Compound  Case  Functional  Remark  ¹⁷O C_Q [MHz]  Quadrupolar asymmetry
amorphous InGaZnO4 generated with a cooling rate of 3 K/ps  O atom (bonded to 1 In, 1 Ga and 2 Zn; to 1 In and 3 Zn without the defect; 1.83 Å from the defect) at an O vacancy (charge 0; the missing O was bonded to 1 In, 1 Ga and 1 Zn; nearest metals In at 1.7 Å, Zn at 2.0 Å, Ga at 2.1 Å, Zn at 2.8 Å and Ga at 3.1 Å)  r2SCAN  such values missed their lab check; a learned potential made the glass; it may ionize in a larger cell  -2.75  0.70